[r2SCAN ΔSCF on r2SCAN+rVV10 geometries] bare Ru(0001), Cl atom (bonded to 3 Ru of the surface; one of 3 alike) of reacted MoOCl4 (split into ClMoO (on Ru) and 3 × Cl (on Ru)), coverage 0.99 per nm² (remark: not checked against measurements; other products may be lower): Cl 2p3/2 BE shift (after adding the work function of the surface without adsorbates, reference: Cl attached to Mo in MoOCl4 vapor) = -1.91 eV, initial-state contribution to the chlorine 2p3/2 chemical shift from chlorine bonded to molybdenum in MoOCl4 vapour, corrected by adding the adsorbate-free substrate's work function = 0.59 eV, final-state term of ΔBE(Cl 2p3/2) vs. Cl bonded to Mo in gas-phase MoOCl4, after adding the work function Φ of the adsorbate-free surface = -2.50 eV
[PBEsol ΔSCF on r2SCAN+rVV10 geometries] bare (-111) surface of monoclinic ZrO2, Cl atom (bonded to 2 Zr of the surface) of reacted Cl2 (split into Cl (on O) and Cl (on Zr)), coverage 0.75 × 10¹⁴ cm⁻² (remark: not checked against measurements; other products may be lower): Cl 2p3/2 CLS vs. Cl-bonded Cl in gas-phase Cl2 = -4.60 eV
[r2SCAN ΔSCF on r2SCAN+rVV10 geometries] amorphous Si3N4 with 4.3 NH2 and 4.3 NH per nm², Cl atom (bonded to Si; accepting an H bond from N; one of 2 alike) of intact adsorbed SiCl4, coverage 0.86 per nm² (remark: not checked against measurements; one small patch, and a learned potential made the glass; the surface is metastable, as it has a lower form; a bond of the surface opens): Cl 2p3/2 core-electron binding energy shift (ΔCEBE) relative to Cl bound to Si in an isolated SiCl4 molecule = -3.42 eV, initial-state contribution to the Cl 2p3/2 core-level shift relative to Cl bonded to Si in gas-phase SiCl4 = -2.19 eV, core-hole screening part of the Cl 2p3/2 CLS relative to Cl bonded to Si in an isolated SiCl4 molecule = -1.23 eV
[PBEsol ΔSCF on r2SCAN+rVV10 geometries] HfO2(-111) (monoclinic, hydroxylated, 2.3 terminal OH nm⁻² + 2.3 bridging OH nm⁻²), Cl atom (in Cl5Si2; bonded to Si; one of 3 alike) of the adsorbed product of the step O-H* + Si2Cl6 → O-Si(SiCl3)Cl2* + HCl (SiCl3 = trichlorosilyl), coverage 0.76 × 10¹⁴ cm⁻² (remark: not checked against measurements; the product may have lower forms): Cl 2p3/2 core-electron binding energy shift (ΔCEBE) relative to Cl bound to Si in an isolated Si2Cl6 molecule = -2.11 eV